Simulation summary

Q: What does r2SCAN+U+rVV10 give for Cl5HgMnTl (C2/c, no. 15)?
A: The magnetic moment is 0.0 μB/atom.

Task: estimate the r²SCAN result for AgPuO(PO4) (C2/c).
Answer: magnetic moment 0.5 μB/atom